First-principles data

crystal  space group  case  theory  remark  result
BaF$_2$(111) slab  -  reaction Ba* + 2 F* + SiCl4(g) → Ba vacancy + BaFCl(g) + SiFCl3(g) at a top Ba atom (originally bonded to 7 F), surface unit cell of 1.48 nm²  rev-vdW-DF2//r2SCAN+rVV10  r2SCAN+rVV10 missed its lab check on which materials etch  overall reaction energy, normalized per atom removed 4.82 eV
bilayer of MoSSe (Se-Mo-S from the bottom) over MoSSe (S-Mo-Se from the bottom) along the sliding path from AbA BcB to AbA CaC  -  under 4 GPa of vertical compressive stress, atomic planes lettered upward, capitals mark anions  LDA  not checked against measurements  second-order 2D elastic constant C$_{11}$ of a single sheet 135.2 N/m; second-order 2D elastic constant C$_{12}$ of a single sheet 29.4 N/m
Ga-Zn-O in the amorphous phase (Ga:Zn at. ratio 5:1)  -  Ga atom (bonded to 4 O; 1.86 Å from the defect) at an O vacancy (charge +2; the missing O was bonded to 3 Ga; nearest metals Ga at 1.9 Å, Ga at 2.8 Å, Ga at 2.9 Å, Ga at 3.1 Å and Ga at 3.6 Å)  LAK on r2SCAN geometries  such values missed their lab check; a learned potential made the glass; includes a lasting rearrangement of the glass  ⁷¹Ga quadrupole coupling constant (C_Q) 22.2 MHz
amorphous TiSi2O6  -  one Ar atom, at one cell's lowest site, centred 3.08 Å from the nearest atom of the undisturbed glass, closest contact Ar to O 3.13 Å, at rest  r2SCAN+rVV10  a learned potential made the glass  Bader effective charge of argon 0.00 e; maximum displacement d$_{max}$ of any glass atom 0.06 Å; glass deformation energy E$_{def}$ 0.00 eV
zinc-blende GaAs  -  arsenic antisite on the gallium site complexed with a gallium antisite on the arsenic site (As$_{\mathrm{Ga}}$–Ga$_{\mathrm{As}}$), charge +1, spin 1/2, about Cs symmetry, nucleus: Ga with 3 Ga at 2.39 to 2.49 Å and 1 As at 2.52 Å, part of the defect and with the most spin  r2SCAN on HSE06 geometries  probably depends on the cell's size; sensitive to the k-mesh; the isotropic part lacks core polarization; in a test radical the isotropic part was over 25% off the all-electron value  ⁶⁹Ga isotropic hyperfine coupling -110 MHz; axial hyperfine coupling constant b of ⁶⁹Ga (with A∥ = a + 2b) 74.0 MHz
CO$_2$ adsorption on GaN(0001) covered by OH on 0.75 and H$_2$O on 0.25 of the top Ga atoms  -  coverage 0.95 per nm², reacted: CHO3 (with OH from the surface, on Ga)  rev-vdW-DF2//r2SCAN+rVV10  not checked against measurements; the slab has an unscreened polarization field; the surface is metastable, as it has a lower form; other products may be lower  energy change on reactive adsorption of the gas-phase molecule (negative if exothermic) -0.38 eV
In-Ga-O in the amorphous phase (In:Ga at. ratio 1:2)  -  O atom (bonded to 1 In and 2 Ga at 1.83 to 2.25 Å), defect-free quenched configuration #4  LAK on r2SCAN geometries  such values missed their lab check; a learned potential made the glass  ¹⁷O C_Q 4.88 MHz
sapphire (Al$_2$O$_3$)  -  zirconium-for-aluminum substitution complexed with a zirconium-for-aluminum substitution (Zr$_{\mathrm{Al}}$–Zr$_{\mathrm{Al}}$), charge +1, spin 1/2, about D3 symmetry, nucleus: Al with 6 O at 1.84 to 1.97 Å, 3.27 Å from the atom with the most spin, mean of 6 alike  r2SCAN on HSE06 geometries  -  e²qQ/h of ²⁷Al 2.29 MHz; atomic spin population (Voronoi partitioning) 0.000 electrons
Si–N hydrolysis at SiF$_2$-NH in cyclic SiF$_2$NH(SiH$_2$NH)$_3$ (silicon nitride cluster model, aq, H$_3$PO$_4$-assisted)  -  associative pathway, 3 additional explicit waters, etchant concentration 1 mol/L  ωB97M-V/C-PCM//B3LYP-D4  this method missed its lab check  ΔG$_{RC}$ relative to isolated reactants (T = 25 °C) 33.7 kJ/mol; first transition-state free energy referenced to the reactants at infinite separation (silicon–oxygen bond formation, 25 °C) 36.9 kJ/mol; relative free energy ΔG of the adduct IM1 at 25 °C (separated reactants taken as zero) 28.4 kJ/mol; Gibbs free energy of the second transition state (H transfer) relative to the separated reactants at 25 °C 38.2 kJ/mol; Gibbs free energy change from the separated reactants to the second intermediate, an adduct, at 25 °C 19.5 kJ/mol; ΔG(isolated reactants → TS3) at 25 °C with the Si-O bond forming in TS3 50.4 kJ/mol
Si substituting for Mo at the coincidence interface of tetragonal MoSi2(110) with TiN(001)  -  one antisite atom per 1.06 nm², matched at 6:12 surface cells, rotated by 1.7°, TiN strained by 2.7% and -3.8%  r2SCAN  not checked against measurements; an idealized interface, with no sites tried inside the TiN  antisite free-surface segregation energy, MoSi$_2$ fracture surface vs bulk MoSi$_2$ substitutional site (negative if favourable) -4.44 eV
amorphous In-Zn oxide (In:Zn = 1:5)  -  O atom (neighbours Zn at 1.93 Å (which has 3 O), Zn at 2.01 Å (5 O), In at 2.03 Å (4 O); 2.36 Å from the defect) at an O vacancy with one H 3.3 Å away (charge 0; as H on metal; the missing O was bonded to 4 Zn; the metals nearest to the vacant site are In at 1.8 Å, Zn at 2.0 Å, Zn at 2.1 Å, In at 2.5 Å and Zn at 3.4 Å)  HSE06 on r2SCAN geometries  a learned potential made the glass; it may ionize in a larger cell; this form is never the stable one in HSE06  s-like net spin within the atom's PAW radius 0.002 electrons; p-orbital spin population in the atom's PAW sphere 0.077 electrons
4H-SiC  -  gallium-for-silicon substitution complexed with an oxygen-for-carbon substitution (Ga$_{\mathrm{Si}}$–O$_{\mathrm{C}}$), global-minimum configuration found for each charge state  r2SCAN  its two charges lie on unlike sites or axes; not checked against measurements  (+1/0) charge transition level above the VBM 2.22 eV; pressure coefficient of ε(+1/0) − E$_V$ 17 meV/GPa; d[E$_C$ − ε(+1/0)]/dP -15 meV/GPa
underdense amorphous InGaZnO$_4$ of density 5.53 g/cm³  -  O atom (neighbours Ga at 1.81 Å (which has 4 O), Ga at 1.83 Å (4 O), In at 2.26 Å (3 O); 2.77 Å from the defect) at an O vacancy with one H 2.5 Å away (charge -1; as H on metal; the missing O was bonded to 4 In; the metals nearest to the vacant site are In at 1.9 Å, In at 2.0 Å, In at 2.5 Å, In at 2.7 Å and Ga at 3.6 Å)  HSE06 on r2SCAN geometries  such values missed their lab check; a learned potential made the glass; metals trap two of the electrons, and in HSE06 such forms are almost never as stable as charge +1; includes a lasting rearrangement of the glass  ¹⁷O C_Q 5.93 MHz; η (EFG) 0.42
a parallel bilayer of WSi2N4 in AbBcBbA BcCaCcB stacking  -  at +2% biaxial strain, sites lettered from the bottom, anions in capitals  r2SCAN+rVV10  not checked against measurements  calculated band gap E$_g$ 1.6 eV
amorphous Zr2Al2O7  -  reaction Zr-O + HBr → Zr-Br + H-O of one molecule with one Zr-O bond, at one 2.03 Å bond picked for a low transition state, with the attacked Zr bonded to 7 O, and the leaving O to 1 Al and 2 Zr at angles of 104° and 129° to the bond  r2SCAN+rVV10  a learned potential made the glass  calculated band gap at Γ of the host cell before the molecule is added 3.92 eV
gas-phase dissociative ionization e⁻ + Ru(allyl)I(CO) → Ru(allyl)(CO)⁺ + I + 2 e⁻  -  -  CCSD(T)//ωB97X-D3(BJ)  not checked against measurements; some of this molecule's thresholds have a large triples correction  0 K thermochemical threshold energy 9.94 eV
RuSi  Pm-3m  Al on Ru's site, rich limits set by the pure elements or spontaneous vacancies, ignoring other compounds  PBEsol on r2SCAN geometries  not checked against measurements; may not be converged with the cell's size  Al impurity formation energy in the Ru-rich limit, referenced to bulk Al 2.45 eV; Al impurity formation energy in the Si-rich limit, referenced to bulk Al 1.53 eV
amorphous In-Ga-Zn oxide (In:Ga:Zn = 5:1:6)  -  Ga atom (bonded to 4 O; 2.71 Å from the defect) at interstitial H (charge +1; as a hydroxyl; nearest metals Zn at 2.4 Å, Zn at 2.4 Å, In at 2.6 Å, Ga at 2.7 Å and In at 2.9 Å)  r2SCAN  not checked against measurements; a learned potential made the glass; without the cell's charged background, about 0.2 eV higher per unit of positive charge; with the core hole its sign may differ  initial-state ΔBE(Ga 1s) vs. the Ga mean in the defect-free film 0.15 eV; initial-state Ga 1s core-level binding energy shift relative to the same atom in the defect-free structure 0.18 eV
gaseous MoO(acac)  -  name: (acetylacetonato)oxomolybdenum  G0W0@ωB97X-D3(BJ)//ωB97X-D3(BJ)  not checked against measurements; a ground state's spin is unsure  negative of the energy of occupied level 19 relative to vacuum, counted from the highest, degenerate levels grouped 17.2 eV; negative of the energy of occupied level 20 relative to vacuum, counted from the highest, degenerate levels grouped 18.3 eV; negative of the energy of occupied level 21 relative to vacuum, counted from the highest, degenerate levels grouped 19.8 eV; negative of the energy of occupied level 22 relative to vacuum, counted from the highest, degenerate levels grouped 23.0 eV; negative of the energy of occupied level 23 relative to vacuum, counted from the highest, degenerate levels grouped 24.2 eV; negative of the energy of occupied level 24 relative to vacuum, counted from the highest, degenerate levels grouped 25.0 eV
gas-phase silylation reaction Ti(CH$_3$)Cl$_3$ + SiHCl$_3$ → Ti(SiCl$_3$)Cl$_3$ + CH$_4$  -  -  PBE0-D3(BJ)//ωB97X-D3(BJ)  not checked against measurements  ΔH$_{rxn}$ at 298 K -9.7 kJ/mol
SiO$_2$(101) surface (α-cristobalite) bearing 4.9 OH/nm² as single silanols  -  reaction O-BMe2* + O3 → O-BMe(OOOMe)* (oxidant's insertion; following O-H* + BMe3 → O-BMe2* + CH4; the grafted B is bonded to one O of the surface), surface cell area 1.63 nm²  HSE06-D3(BJ)//r2SCAN+rVV10  not checked against measurements  reactant adsorption energy (negative if bound) -0.19 eV; E$_{rxn}$ at the most stable site found (product vs. separated reactants) -3.46 eV
lithium and phosphorus co-doped zinc blende AlN, 8.33 at.% Li and 8.33 at.% P on the cation sublattice  -  fully relaxed, single Al$_{40}$Li$_4$P$_4$N$_{48}$ SQS  r2SCAN+rVV10  the same calculation in HSE06 missed its lab check  calculated band gap E$_g$ (counting any defect levels) 1.6 eV
monoclinic HfO$_2$  -  strontium-for-hafnium substitution complexed with a tantalum-for-hafnium substitution (Sr$_{\mathrm{Hf}}$–Ta$_{\mathrm{Hf}}$), charge -2, spin 1/2, about C1 symmetry, nucleus: O with 1 Ta at 2.04 Å and 2 Hf at 2.06 to 2.12 Å, 2.04 Å from the atom with the most spin  DD-PBE0 on HSE06 geometries  the sign means little, as η is near 1  ¹⁷O NQCC 1.76 MHz
boundary diffusion of N along the Σ5 (001) TGB in face-centered cubic Cu  -  -  r2SCAN  this method missed its lab check  E$_{seg}$ relative to the most stable bulk Cu site (negative = bound) -0.66 eV
β-Ga$_2$O$_3$  C2/m, #12  fluorine-for-oxygen substitution complexed with a lithium-for-gallium substitution (F$_{\mathrm{O}}$–Li$_{\mathrm{Ga}}$), charge +2, spin 3/2, on the Ga site with 4 O at a mean 1.84 Å and the O site with 4 Ga at a mean 2.01 Å, about Cs symmetry, nucleus: Ga with 6 O at 1.93 to 2.06 Å, 2.02 Å from the atom with the most spin, mean of 2 alike  r2SCAN on HSE06 geometries  the ground state is unsure; the isotropic part lacks core polarization; in a test radical the isotropic part was over 25% off the all-electron value  ⁶⁹Ga isotropic hyperfine coupling -22.4 MHz; axial hyperfine coupling constant b of ⁶⁹Ga (with A∥ = a + 2b) -0.29 MHz
OH adsorbed on Rh(211) precovered with 1.7 acac per nm²  -  1.78 nm² cell, acac: acetylacetonate  RPBE//rev-vdW-DF2  the same calculation in rev-vdW-DF2 missed its lab check on clean surfaces  formation energy relative to H$_2$O(g) and H$_2$(g) -0.12 eV
monoclinic Al$_7$BN$_8$  Cm, #8  arsenic-for-nitrogen substitution (As$_{\mathrm{N}}$), ordered alloy, 2a site coordinated by 1 B and 3 Al at an average distance of 1.83 Å  HSE06  this charge state isn't settled  nearest-neighbour distance d$_{NN}$ of As (neighbour: B), charge -2 2.01 Å; arsenic displacement from the lattice site in the -2 charge state 0.06 Å
gas-phase protolysis Rh(EtCp)(chd) + CH3OH → Rh(CH3O)(chd) + EtCpH  -  EtCpH: 1-ethylcyclopentadiene, chd: 1,3-cyclohexadiene  PW6B95-D3(BJ)//ωB97X-D3(BJ)  the same calculation in ωB97M-V missed its lab check on transition metals' reaction enthalpies  ΔH$_{rxn}$ at 298 K 177.5 kJ/mol
amorphous Si$_3$N$_4$ surface bearing 4.3 fluorine atoms and 4.3 NH groups per square nanometer  -  etch step (*N)2(*NH)SiF + H2O(g) → (*N)2SiF(OH)···*NH2 (H2O adding across the Si-N back bond (to *NH)), initial Si coordination: F 1.59, N 1.69, N 1.80, N 1.84 Å, cell area 1.16 nm²  RPBE//r2SCAN+rVV10  not checked against measurements; its edge-sharing tetrahedra may be unusually reactive; one patch of a glass that a learned potential made; one site of one small amorphous model; other bonds change too; the surface is metastable, as it has a lower form  reaction energy ΔE$_r$ (product relative to isolated reactants) -2.21 eV
yttrium substituting for zinc at the 180-degree domain wall on (21$\bar{3}$0) in wurtzite ZnO  -  IDB* structure, kink-kink separation 2.5 cells, kink-mediated wall motion using the existing kinks, defect charge state q = +1, areal density 1/(89 Å²) on the wall  HSE06 on r2SCAN+rVV10 geometries  not checked against measurements; uncorrected for its images' field, which can attract the wall  barrier to the wall stepping through the defect in the more favorable direction 0.211 eV; E$_a$ for the wall step through the defect, harder direction 0.215 eV; largest overall uphill energy for the domain wall to get past the defect, easier of the two directions 0.599 eV; overall energy barrier for the domain wall to pass the defect, harder direction 0.599 eV
the gas-phase protolysis SiF4 + CH3CH2OH → SiF3OCH2CH3 + HF  -  -  r2SCAN-D4//ωB97X-D3(BJ)  -  ΔH$_{rxn}$ at 298 K 27.8 kJ/mol
ligand redistribution In(CH$_3$)Cl$_2$(g) + Al(CH$_3$)$_3$(g) → In(CH$_3$)$_2$Cl(g) + Al(CH$_3$)$_2$Cl(g)  -  -  PBE0-D3(BJ)//ωB97X-D3(BJ)  not checked against measurements  ΔH$_{rxn}$ at 298 K -42.9 kJ/mol